compound  space group  case  theory  mean electron effective mass [m_e]
Cs3RbTlAl3S8  C2, no. 5  -  r²SCAN, without spin-orbit coupling, over all directions  1.41
boron nitride (BN)  Fmm2, no. 42  -  r²SCAN+rVV10, without spin-orbit coupling, over all directions  0.47
KPbOF  F-43m, no. 216  -  r²SCAN, over all directions  1.00
Tl2Ho5In(AsO4)8  Pmm2, no. 25  -  r²SCAN+rVV10  0.45
Rb5K2Ag8V5O20  C2  -  r²SCAN+rVV10  1.66
digallium trisulfide (Ga2S3)  Cmc21, no. 36  -  r²SCAN+rVV10, without spin-orbit coupling, over all directions  0.30
BaSrCdMoO6  P21, no. 4  -  r²SCAN+rVV10  3.04
LiGaAl2O2N2  P-4m2  -  r2SCAN meta-GGA  0.36
magnesium zinc oxide Mg7Zn5O12  P4/mmm, no. 123  -  HSE06 with spin-orbit coupling where it matters, over all directions  0.30
K2VTe3O12  R-3m, no. 166  -  r²SCAN+rVV10  1.19
Dy3CdO2(BH4)2Br3F2  P3, no. 143  -  r²SCAN+rVV10, without spin-orbit coupling, over all directions  0.65
actinium tantalum oxide Ac3TaO7  Cmcm, no. 63  -  r²SCAN+rVV10  1.69
MgBe4Se2S3  Imm2, no. 44  -  r²SCAN+rVV10, without spin-orbit coupling, over all directions  0.43
Zn4Be6Ge3Si7N20  Pm  carriers: electrons  HSE06 with spin-orbit coupling where it matters  0.46
lead zirconium titanium oxide Pb3Zr2TiO9  P3m1, no. 156  -  r²SCAN+rVV10  1.86
SbO(AsO4)  P21/c, no. 14  -  r²SCAN+rVV10  0.37
SrCu2GeSe4  Ama2  -  r²SCAN, without spin-orbit coupling, over all directions  0.59
BaPbS2  P21/c  -  r²SCAN+rVV10, without spin-orbit coupling, over all directions  0.30
Zn2GaO2N  Cmc21, no. 36  -  r2SCAN meta-GGA  0.20
Al4Ge3Sb4SiO24  Pmm2, no. 25  -  r²SCAN+rVV10  0.35
Li2BaGeS4  I-42m, no. 121  -  r²SCAN, without spin-orbit coupling, over all directions  0.46
lanthanum bismuth aluminum oxide LaBiAl2O6  Cmc21, no. 36  -  r²SCAN, without spin-orbit coupling, over all directions  0.41
sodium bismuth titanium oxide NaBiTiO4  P21/c, no. 14  -  r²SCAN, without spin-orbit coupling, over all directions  1.43
scandium tin oxide Sc4Sn3O12  P-1, no. 2  carriers: electrons  HSE06 with spin-orbit coupling where it matters, over all directions  0.51